Simulation summary

Formula & System & Functional & Remark & Result \\
\hline
a-SiO$_2$ with an OH site density of 4.1 sites/nm² & trichloro(cyclopentadienyl)hafnium adsorbed on a full inhibitor layer of (dimethylamino)trimethylsilane (bound by SiMe3(NMe2) + H* → SiC3H9* + C2H7N; 2.8 per nm²), less one molecule per cell,, 1.45 nm² of surface per supercell & transition-state theory on HSE06-D3(BJ)//r2SCAN+rVV10 & not checked against measurements; one patch of a glass that a learned potential made; the slab has a lower form; with estimated vibrations & Arrhenius activation energy for molecular desorption (250 °C) 0.76 eV; decadic logarithm of the molecular desorption rate constant in s⁻¹ at 150 °C 8.7; decadic logarithm of the molecular desorption rate constant in s⁻¹ at 250 °C 10.4; decadic logarithm of the molecular desorption rate constant in s⁻¹ at 350 °C 11.6 \\
clean tungsten (110) surface & MoO2Cl2 adsorbed on a full inhibitor layer of aniline (bound by aniline → C6H6N* + ½ H2; 2.0 per nm²), 1.48 nm² of surface per supercell & transition-state theory on rev-vdW-DF2//r2SCAN+rVV10 & not checked against measurements; with estimated vibrations & Arrhenius activation energy for molecular desorption (400 °C) 3.87 eV; decadic logarithm of the molecular desorption rate constant in s⁻¹ at 250 °C -19.3; decadic logarithm of the molecular desorption rate constant in s⁻¹ at 400 °C -11.0; decadic logarithm of the molecular desorption rate constant in s⁻¹ at 550 °C -5.7 \\
amorphous Si$_3$N$_4$ with 4.3 NH$_2$ and 4.3 NH per 100 Å² of surface & TiBr4 adsorbed, 1.16 nm² of surface per supercell & transition-state theory on optB88-vdW//r2SCAN+rVV10 & not checked against measurements; includes a surface proton's move; one patch of a glass that a learned potential made; the slab has a lower form & Arrhenius activation energy for molecular desorption (250 °C) 1.61 eV; decadic logarithm of the molecular desorption rate constant in s⁻¹ at 150 °C -1.5; decadic logarithm of the molecular desorption rate constant in s⁻¹ at 250 °C 2.2; decadic logarithm of the molecular desorption rate constant in s⁻¹ at 350 °C 4.7; decadic logarithm of the molecular desorption rate constant in s⁻¹ at 450 °C 6.4 \\
a-Al$_2$O$_3$ with an OH site density of 7.2 sites/nm² & MoO2Br2 adsorbed on a full inhibitor layer of aniline (bound by aniline + OH* → C6H6N* + H2O; 4.5 per nm²), less one molecule per cell,, 1.11 nm² of surface per supercell & transition-state theory on optB88-vdW//r2SCAN+rVV10 & not checked against measurements; one patch of a glass that a learned potential made; the slab has a lower form; with estimated vibrations & Arrhenius activation energy for molecular desorption (400 °C) 0.76 eV; decadic logarithm of the molecular desorption rate constant in s⁻¹ at 250 °C 10.7; decadic logarithm of the molecular desorption rate constant in s⁻¹ at 400 °C 12.4 \\